Calculated properties

| crystal | space group | system | functional | result |
|---|---|---|---|---|
| O6Pb2TiZr | Pmm2 | -1.5% [100] uniaxial strain | SevenNet-0 (machine-learned potential) | energy relative to the unstrained structure 1.109 meV atom⁻¹; uniaxial stress (+ tensile, − compressive) -1.589 GPa |
| Sr2TiTaO6 | P4/mmm | - | vdW-DF-cx | calculated electronic band gap 0.00 eV |
| NaSn | P4/mmm | - | rSCAN | density of electronic states g(E) within roughly 0.2 eV on either side of the Fermi level 0.428 states/eV per atom; mean magnitude of the group velocity on the Fermi surface 10.06 10⁵ m/s |
| LiCdPtSn | F-43m | - | WC | heat of formation -0.51 eV atom⁻¹ |